RPBE predicts that a single Ag adatom on Co(0001) under 1.5% of biaxial compression has a distance to the nearest Co atom (at the easiest hop's saddle) of 2.60 Å, a height above the clean surface's outermost atom (at the easiest hop's saddle) of 2.25 Å, a Bader charge (at the easiest hop's saddle) of 0.01 e and a magnitude of its Hirshfeld spin moment (at the easiest hop's saddle) of 0.00 μB.

optB86b-vdW on r2SCAN geometries predicts that rhodium replacing vanadium in VN (vanadium mononitride) (P-6m2, no. 187) (chemical-potential range limited by precipitation of the pure elements or by vacancies forming spontaneously, without other compounds as competing phases) (remark: not checked against measurements) has a solution energy (V-rich, Rh from bulk Rh) of 4.52 eV and a solution energy (N-rich, Rh from bulk Rh) of 1.79 eV.

HSE06 predicts that an O vacancy plus F close to the interface between orthorhombic-phase Hf0.5Zr0.5O2(100) and amorphous SiO2 (5.7 Å from interface 1 on the amorphous SiO2 side) (remark: one site in one model; this method missed its lab check) has an isotropic Si-29 hyperfine coupling of the atom with the most spin (charge state 0) of -1205.6 MHz.

PBEsol predicts that molybdenum replacing indium in zincblende indium(III) arsenide (net charge: +1, number of unpaired electrons: 2) (remark: the host's gap nearly or wholly closes in this functional) has a stretching force constant between Mo and As (the 4 nearest As) of 7.9 eV/Å².

rev-vdW-DF2 predicts that Al(CH3CH(CH2)CH3)3 adsorbed on Al/Sc-terminated Al3Sc(111) precovered with 10.3 Sc per nm² (in-plane cell area 2.03 nm²) (remark: the surface itself rearranges) has a shortest bond from adsorbate Al to surface Sc of 2.77 Å, a shortest bond from adsorbate C to surface Sc of 2.31 Å, a shortest bond from adsorbate H to surface Sc of 2.17 Å, a Al-C bond length within the adsorbate of 2.20 Å and a longest C-C bond length within the adsorbate of 1.54 Å.

RPBE//rev-vdW-DF2 predicts that Mo(C6H6)(CO)3 on H/Mo(110) at an H precoverage of 11.4 atoms/nm² (in-plane cell area 1.75 nm²) (remark: the same calculation in rev-vdW-DF2 missed its lab check on clean surfaces; it may split as it lands) has a change in adsorption energy from the clean surface (positive if weaker) of 0.91 eV.

HSE06 gives molybdenum replacing indium complexed with gallium replacing indium in bixbyite indium sesquioxide (Ia-3, no. 206) (charge +2, spin 1/2, on the In site with 6 O at a mean 2.19 Å and the In site with 6 O at a mean 2.19 Å, about C1 symmetry, nucleus: Mo with 6 O at 1.82 to 2.21 Å, part of the defect and with the most spin) (remark: transition-metal guests' couplings missed their lab check; the orbital term is left out, and may be large) a principal ⁹⁵Mo hyperfine value (smallest in size) of 47.5 MHz, a principal ⁹⁵Mo hyperfine value (middle in size) of 71.8 MHz, a principal ⁹⁵Mo hyperfine value (largest in size) of 165 MHz and a core-polarization part of the isotropic ⁹⁵Mo hyperfine coupling of 19.1 MHz.

BEEF-vdW on rev-vdW-DF2 geometries gives an ordered monolayer of the phosphonic acid C6H7O3P (R-PO(OH)2 → RPO3* + H2, R = phenyl) on clean Ag(111) (coverage 3.97 molecules nm⁻², 2 per surface cell) (remark: not checked against measurements) a reaction energy per molecule (from the uncoated surface and the gas, negative if favourable) of 0.40 eV and a work function of the uncoated surface of 4.67 eV.

ωB97M-V//ωB97X-D3(BJ) predicts that the gas-phase dissociation Ti(SiH3)(NMe2)3⁺ (rearranged) → Ti(SiH3)(NMe2)2⁺ (rearranged) + NMe2 (remark: not checked against measurements; a ground state's spin is unsure) has a dissociation energy at 0 K of 3.58 eV.

RPBE gives FeAl (iron monoaluminide) (Pm-3m, no. 221) (under [100] uniaxial tensile stress) (remark: past the first instability in r2SCAN) a true tensile stress (at 7.5% tensile strain) of 10.2 GPa, a true tensile stress (at 10% tensile strain) of 12.6 GPa, a true tensile stress (at 12.5% tensile strain) of 14.8 GPa, a true tensile stress (at 15% tensile strain) of 16.1 GPa, a true tensile stress (at 16.2% tensile strain) of 15.8 GPa and a true tensile stress (at 17.5% tensile strain) of 14.9 GPa.

r2SCAN+rVV10 gives the etch step ClF(g) → Cl (on the site's own Si) + F (on a further Si and a further Si), with the surface's Si-Si parted (the first reaction of ClF near the Si-Si dimer bond of (*Si)2(*SiF)SiF) on fluorine-passivated Si(100)-2×1 surface with one fluorine atom on each dimer atom (simulation cell of 1.18 nm²) (remark: its k-points omit Γ, so the gap may be too wide) a theoretical gap of the thin slab with its surface states (before the step) of 1.43 eV, a theoretical gap of the thin slab with its surface states (at the transition state) of 0.45 eV and a theoretical gap of the thin slab with its surface states (with the products adsorbed) of 1.23 eV.

ωB97M-V/SMD//B3LYP-D4 predicts that the oxidative attack of aqueous HO2⁻ on the Si–Sn bond of the SiH3–SnH3 cluster model of SiGeSn (3 additional explicit water molecules, 1 M etchant, stepwise oxidation) (remark: this method missed its lab check; the change with temperature is unreliable) has a Gibbs energy barrier at 80 °C (largest rise from the reactants or any minimum reached first) of 39.9 kJ/mol and a log10 of the Eyring rate per bond in s⁻¹ (80 °C, 1 mol/L of etchant) of 7.0.

PBE0-D3(BJ)//ωB97X-D3(BJ) predicts that the gas-phase oxidative-addition pathway from RhH(CO)3 + N2H4 to RhH(NH2)2(CO)3 (remark: the same calculation in ωB97M-V missed its lab check on transition metals' reaction enthalpies) has a reaction enthalpy at 298 K of 9.2 kJ/mol.

LAK on r2SCAN geometries gives an O atom (bonded to 2 In and 2 Zn at 1.90 to 2.42 Å) in amorphous In-Ga-Zn-O (In:Ga:Zn = 3:2:1) (quenched, defect-free, sample ID 7) (remark: such values missed their lab check; a learned potential made the glass; the sign means little, as η is near 1) a quadrupole coupling C_Q of ¹⁷O of 2.22 MHz.

r2SCAN predicts that NiAl (nickel monoaluminide) (Pm-3m, no. 221) (uniaxial tension along [100] superimposed on a constant hydrostatic tensile stress of 2 GPa, other stress components relaxed, stress and strain relative to the hydrostatic state) has a strain enthalpy (at 1% tensile strain) of 0.4 meV/atom, a strain enthalpy (at 2.5% tensile strain) of 2.2 meV/atom, a strain enthalpy (at 5% tensile strain) of 8.1 meV/atom, a strain enthalpy (at 7.5% tensile strain) of 16.9 meV/atom, a strain enthalpy (at 10% tensile strain) of 27.9 meV/atom and a strain enthalpy (at 12.5% tensile strain) of 40.5 meV/atom.

r2SCAN+rVV10 gives a polar o-phase (Pca21) Hf0.5Zr0.5O2 (111) film with 6 layers of metal ions and vacuum on both sides (polar axis c, Hf and Zr in alternate planes, with 1 × (OH⁻ added on the positive face and H⁺ added on the negative face), doped with 2 Y for Hf and 1 O vacancy per 45 Å² cell, dopants in the outermost cation layer at the polarization's negative face) (remark: not checked against measurements; includes a lasting rearrangement of the host; sensitive to the arrangement of H) a change on doping in the vacuum-level step (polarization's positive face minus polarization's negative face) of 0.91 eV.

HSE06 predicts that an O vacancy holding one H in amorphous In-Ta oxide (In:Ta = 5:1) (mean over sites) (remark: a learned potential made the glass; not checked against measurements; in r2SCAN it would probably ionise first at some sites) has a lowest single-hop barrier (charge +1, H moves among the metals) of 1.18 eV and a lowest single-hop barrier (charge +1, from H on metal to a hydroxyl) of 1.21 eV.

r2SCAN gives Ti on Hf's site next to interstitial H in monoclinic HfO2 (P21/c) (net spin 1 μB at charge -2 and 2 μB at charge -3) (remark: the pair isn't bound at some charges; one charge would lose its carrier to a band; from an extrapolated curve; such values missed their lab check) a relaxation energy (charge -3, from the geometry of charge -2) of 0.71 eV and a Huang Rhys factor (charge -3, from the geometry of charge -2) of 14.

r2SCAN predicts that vacancy-assisted potassium migration in Ti3SiC2 (titanium silicocarbide) (P6_3/mmc, no. 194) (on the Si sublattice, in a pair with one Si vacancy) (remark: this method missed its lab check; diffusion in real samples may be far faster) has an activation energy of diffusion with equilibrium vacancies (against bulk Si) of 2.96 eV.

r2SCAN on HSE06 geometries gives Pt on Al's site in wurtzite AlN (P63mc) (charge -2, spin 1/2, about C1 symmetry) a net spin on all the Al atoms of 0.06 electrons, a net spin on all the N atoms of 0.36 electrons and a net spin on all the Pt atoms of 0.59 electrons.

r2SCAN gives Hf_Zr substitutional defect in amorphous ZrB2 (site-averaged) (remark: not checked against measurements; a learned potential made the glass) a substitution energy (against bulk Hf and bulk Zr) of 0.09 eV.

HSE06 gives silicon replacing gallium complexed with calcium replacing gallium in hexagonal gallium(III) nitride (charge +1, spin 1/2, about C1 symmetry, nucleus: Si with 4 N at 1.73 to 1.80 Å, part of the defect, 5.36 Å from the atom with the most spin) (remark: the isotropic part lacks core polarization) an isotropic ²⁹Si hyperfine coupling a of 0.18 MHz and an axial ²⁹Si hyperfine coupling b (A∥ = a + 2b) of -0.11 MHz.

HSE06 ΔSCF on r2SCAN geometries predicts that a random atom in amorphous InGaZnO4 (cooled at 3 K/ps) (defect-free) (remark: not checked against measurements; a learned potential made the glass) has a core-level Ga 2p binding-energy shift (relative to its element's mean in the defect-free film, mean over 16 sites) of -0.07 eV, a core-level Ga 2p binding-energy shift (relative to its element's mean in the defect-free film, lowest of 16 sites) of -0.57 eV, a core-level Ga 2p binding-energy shift (relative to its element's mean in the defect-free film, highest of 16 sites) of 0.40 eV, a scatter (1σ) of the core-level Ga 2p binding-energy shift (over 16 sites) of 0.26 eV and a core-level Ga 2p binding-energy shift (relative to its element's mean in the defect-free film, mean over the 13 sites where it's bonded to 4 O) of -0.11 eV.

r2SCAN on HSE06 geometries gives hafnium replacing silicon complexed with boron replacing silicon in low quartz (silicon dioxide) (charge 0, spin 1/2, about C1 symmetry, nucleus: Si with 4 O at 1.60 to 1.62 Å, 3.35 Å from the atom with the most spin) (remark: the isotropic part lacks core polarization) an isotropic ²⁹Si hyperfine coupling a of 0.89 MHz and an axial ²⁹Si hyperfine coupling b (A∥ = a + 2b) of -0.30 MHz.

RPBE//r2SCAN+rVV10 gives initially bare hexagonal La2O3(0001) after adsorption of 7.5 HCl per nm² (surface area of 1.20 nm² per cell) (remark: a rebuilt layer, which a real surface needn't reach) a shift of the vacuum level from the unmodified surface (against the potential deep in the slab) of 0.80 eV.

r2SCAN-D4//ωB97X-D3(BJ) gives the reactant-side minimum of the gas-phase protolysis Cu(acetylacetonate)2 + (CH3)2NNH2 → Cu(CH3N(CH3)NH)(acetylacetonate) + acetylacetone (doublet; Hacac: acetylacetone (enol), acac: acetylacetonate) (remark: not checked against measurements) an enthalpy at 298 K relative to the separated reactants of -54.5 kJ/mol.

PBEsol gives an isolated Rh adatom on 1 ML pseudomorphic Co/Rh(111) (remark: a lower site may have been missed; the added element's arrangement is assumed) an energy in the hcp hollow less that in the fcc hollow of -0.194 eV.

r2SCAN+rVV10//rev-vdW-DF2 gives CH3 adsorbed on the Co/Si-terminated (100) surface of CoSi precovered with Co at 20.5 nm⁻² (in-plane cell area 1.17 nm²) (remark: the same calculation in rev-vdW-DF2 missed its lab check on clean surfaces; the energy of spin polarization is rev-vdW-DF2's; the slab's lower magnetic state isn't used) an adsorption energy (negative if bound) of -2.38 eV.

r2SCAN predicts that an O atom (bonded to 1 In and 2 Zn; 2.95 Å from the defect) at an O vacancy with one H 2.7 Å away (charge -1; as H on metal; the missing O was bonded to 2 In and 1 Ga; the metals nearest to the vacant site are In at 1.5 Å, Ga at 1.7 Å, In at 2.9 Å, Zn at 3.2 Å and In at 3.3 Å) in amorphous In-Ga-Zn oxide (In:Ga:Zn = 3:1:1) (remark: such values missed their lab check; a learned potential made the glass; metals trap two of the electrons, and in HSE06 such forms are almost never as stable as charge +1; includes a lasting rearrangement of the glass) has a quadrupole coupling C_Q of ¹⁷O of 5.52 MHz and a field-gradient asymmetry η of 0.41.

r2SCAN on HSE06 geometries gives a molybdenum interstitial in 4H-silicon carbide (4H, q = +1, S = 1/2, approx. C_3v) a net spin on all the C atoms of 0.28 electrons, a net spin on all the Mo atoms of 0.58 electrons and a net spin on all the Si atoms of 0.14 electrons.

LAK on r2SCAN geometries gives a Ga atom (with a share of the trapped electrons; neighbours O at 1.95, 2.01, 2.03 and 2.07 Å; nearest metal Ga at 2.54 Å; 1.68 Å from the defect) at an O vacancy (charge 0; the missing O was bonded to 2 Ga; nearest metals Ga at 1.7 Å, Ga at 1.7 Å, Zn at 2.7 Å, Ga at 2.9 Å and Zn at 3.1 Å) in amorphous In-Ga-Zn oxide (In:Ga:Zn = 1:4:1) (remark: such values missed their lab check; a learned potential made the glass) a quadrupole coupling C_Q of ⁷¹Ga of -13.0 MHz and a field-gradient asymmetry η of 0.35.

rev-vdW-DF2 predicts that an isolated Ir atom adsorbed on the basal plane of single-layer 1T-PtSe2 (remark: the same calculation in r2SCAN+rVV10 missed its lab check on metal adatoms; a lower site was missed; the adatom is metastable, as it's lower once it enters or rearranges the surface) has an adsorption energy from the free atom (negative if bound) of -3.939 eV.